Relaxed structures from a DFT study of the aqueous equilibrium [B(C2H3O2)(OH)2] + H2O ⇌ [B(C2H3O2)(OH)3]⁻ + H⁺; ligand, in any protonation state: acetate

They can include metastable forms and fragments. Learned potentials proposed many of the starting structures.

A dissolved species (1 B, 2 C, 7 H and 5 O atoms, singlet), relaxed in B3LYP-D4 in a continuum of water:
15
pbc="F F F"
B -0.321 -1.237 0.633
O 0.584 -0.302 -0.139
C 0.336 0.943 -0.471
C 1.519 1.696 -0.998
O -0.789 1.452 -0.361
H 2.266 1.79 -0.194
H 1.222 2.691 -1.349
H 1.986 1.125 -1.814
O -0.272 -1.037 2.033
O -0.066 -2.583 0.308
O -1.781 -0.827 0.072
H -0.38 -0.112 2.293
H -0.064 -2.741 -0.646
H -1.743 0.173 -0.073
H -2.495 -1.028 0.703

A dissolved species (1 B, 2 C, 7 H and 5 O atoms, singlet), relaxed in B3LYP-D4 in a continuum of water:
15
pbc="F F F"
B 1.096 -0.592 0.207
O 0.248 0.595 0.015
C -0.874 0.598 -0.691
C -1.553 1.937 -0.72
O -1.306 -0.399 -1.263
H -1.791 2.248 0.309
H -0.863 2.687 -1.137
H -2.469 1.894 -1.321
O 2.271 -0.197 0.866
O 0.127 -1.455 1.346
O 1.24 -1.493 -0.859
H 2.955 -0.881 0.829
H 0.394 -1.597 -1.325
H 0.038 -1.005 2.205
H 0.485 -2.341 1.539

A dissolved species with 12 outer waters (1 B, 2 C, 29 H and 16 O atoms, singlet), relaxed in B3LYP-D4 in a continuum of water:
48
pbc="F F F"
B 0.598 -0.074 -0.748
O 1.531 0.498 -1.673
C 1.225 0.774 -2.947
C 2.254 1.601 -3.647
O 0.192 0.361 -3.453
H 3.228 1.088 -3.603
H 1.963 1.774 -4.688
H 2.365 2.56 -3.116
O -0.539 0.575 -0.425
O 0.92 -1.243 -0.153
H -0.716 1.472 -0.86
H 1.811 -1.643 -0.399
O 0.866 -2.138 2.494
H 0.785 -1.783 1.582
H 0.194 -2.867 2.541
O -1.094 -4.031 2.641
H -1.832 -3.561 2.173
H -0.912 -4.817 2.104
O 3.368 -3.214 2.059
H 2.488 -2.842 2.317
H 4.008 -2.774 2.639
O -1.037 2.904 -1.459
H -1.835 3.274 -1.005
H -1.276 2.826 -2.411
O -0.51 -0.199 3.854
H 0.075 -0.877 3.431
H 0.054 0.579 3.982
O -1.483 2.521 -4.197
H -0.962 1.694 -4.182
H -2.383 2.245 -4.428
O -3.073 -2.582 1.431
H -3.124 -2.764 0.48
H -2.772 -1.639 1.496
O -3.193 3.909 -0.093
H -3.494 3.247 0.581
H -3.965 4.06 -0.66
O -2.203 -0.002 1.704
H -1.614 -0.01 2.499
H -1.604 0.189 0.945
O 3.29 -2.303 -0.555
H 3.822 -1.479 -0.635
H 3.438 -2.629 0.365
O -3.979 2.067 1.766
H -3.33 1.317 1.787
H -3.96 2.442 2.66
O 4.358 0.243 -0.938
H 3.453 0.546 -1.136
H 4.602 0.705 -0.121

A dissolved species with 12 outer waters (1 B, 2 C, 31 H and 17 O atoms, singlet), relaxed in B3LYP-D4 in a continuum of water:
51
pbc="F F F"
B -0.174 -1.565 -0.293
O -0.491 -2.387 0.926
C -1.51 -2.153 1.719
C -1.447 -2.85 3.043
O -2.443 -1.405 1.394
H -0.663 -2.365 3.648
H -2.408 -2.781 3.566
H -1.153 -3.901 2.904
O 0.765 -2.241 -1.134
O 0.288 -0.288 0.141
O -1.527 -1.449 -1.059
H 0.475 -3.128 -1.393
H 0.787 0.243 -0.526
H -1.515 -0.774 -1.851
H -2.211 -1.191 -0.395
O 1.474 -0.005 2.611
H 1.328 0.956 2.74
H 1.015 -0.185 1.756
O -1.201 1.894 0.933
H -0.775 1.032 0.707
H -1.984 1.658 1.483
O 3.894 0.034 1.392
H 4.637 -0.106 1.998
H 3.073 -0.035 1.948
O -0.994 2.661 -1.746
H -1.213 2.47 -0.807
H -1.239 1.84 -2.227
O 3.073 2.58 0.537
H 2.361 2.741 1.196
H 3.491 1.743 0.839
O 1.259 -0.514 -3.33
H 1.158 -1.233 -2.671
H 1.557 0.242 -2.777
O 1.562 1.525 -1.496
H 0.757 2.082 -1.593
H 2.133 1.967 -0.819
O 0.949 2.768 2.353
H 0.755 3.487 2.972
H 0.099 2.57 1.88
O -1.359 0.167 -2.999
H -1.964 -0.028 -3.757
H -0.435 -0.049 -3.293
O -3.044 -0.369 -5.084
H -3.617 0.384 -5.299
H -3.659 -1.092 -4.883
O -3.34 0.989 2.465
H -3.117 0.057 2.253
H -3.177 1.075 3.416
O 3.543 -1.867 -0.671
H 2.577 -1.988 -0.772
H 3.65 -1.217 0.056

A dissolved species (1 B, 2 C, 6 H and 5 O atoms, charge -1, singlet), relaxed in B3LYP-D4 in a continuum of water:
14
pbc="F F F"
B 0.491 -1.369 0.508
O 0.574 0.091 -0.105
C -0.491 0.786 -0.393
C -0.21 2.156 -0.956
O -1.644 0.369 -0.211
H 0.267 2.773 -0.178
H -1.137 2.642 -1.287
H 0.498 2.082 -1.795
O 1.853 -1.799 0.709
O -0.225 -1.277 1.775
O -0.108 -2.247 -0.484
H -1.022 -1.983 -0.66
H -1.105 -0.899 1.63
H 2.259 -1.324 1.446

A dissolved species (1 B, 2 C, 6 H and 5 O atoms, charge -1, singlet), relaxed in B3LYP-D4 in a continuum of water:
14
pbc="F F F"
B 1.356 -0.069 0.444
O 0.048 -0.393 -0.336
C -1.007 0.378 -0.318
C -2.179 -0.171 -1.092
O -1.058 1.459 0.279
H -1.866 -0.426 -2.116
H -3.004 0.552 -1.12
H -2.522 -1.102 -0.614
O 2.262 -1.091 -0.061
O 1.095 -0.165 1.879
O 1.83 1.264 0.114
H 3.081 -1.092 0.453
H 0.804 -1.057 2.115
H 1.16 1.914 0.374

A dissolved species with 12 outer waters (1 B, 2 C, 30 H and 17 O atoms, charge -1, singlet), relaxed in B3LYP-D4 in a continuum of water:
50
pbc="F F F"
B 0.984 0.314 -0.14
O 1.785 1.194 -1.146
C 1.202 2.019 -1.968
C 2.104 2.618 -3.011
O -0.012 2.28 -1.92
H 3.098 2.833 -2.594
H 1.657 3.524 -3.439
H 2.232 1.872 -3.814
O 1.957 -0.348 0.696
O 0.105 1.187 0.647
O 0.254 -0.682 -0.908
H -0.716 -0.527 -0.907
H -0.407 1.745 0.035
H 2.513 0.269 1.222
O -2.329 -3.334 -1.345
H -1.474 -3.422 -0.854
H -2.986 -3.785 -0.794
O 1.071 2.62 2.779
H 0.535 2.247 3.515
H 0.712 2.166 1.977
O -0.608 1.358 4.65
H -1.309 1.946 4.971
H -1.029 0.826 3.927
O -2.512 -0.591 -1.145
H -2.533 -1.562 -1.326
H -2.496 -0.128 -2.011
O -1.902 0.887 -3.417
H -1.291 1.505 -2.96
H -2.457 1.437 -3.988
O 0.541 -2.084 2.387
H 1.118 -1.495 1.846
H -0.261 -1.532 2.517
O -3.871 -0.09 1.163
H -4.473 -0.836 1.303
H -3.463 -0.253 0.276
O 3.448 1.383 2.304
H 2.638 1.866 2.613
H 3.771 0.907 3.084
O -1.44 -0.094 2.499
H -2.353 -0.144 2.13
H -0.918 0.377 1.801
O 0.369 -0.906 -3.664
H 0.443 -0.859 -2.682
H -0.417 -0.358 -3.842
O 0.16 -3.272 -0.165
H 0.18 -3.128 0.806
H 0.256 -2.34 -0.496
O 3.088 -2.658 -0.3
H 2.258 -3.166 -0.351
H 2.777 -1.785 0.038
